DFT results

MS1 run on B2 RuAl (space group Pm-3m), Bi substituting for Ru, 1 in 16 (remark: doubtful: it includes the strain energy of another functional's geometry) finished: ΔE_sub = 2.36 eV
r²SCAN run on ordered Cd₀.₁₂₅Zn₀.₈₇₅O (space group #156), neutral oxygen interstitial, simulation box of 48 atoms finished: maximum atomic displacement in the host lattice = 0.720 angstrom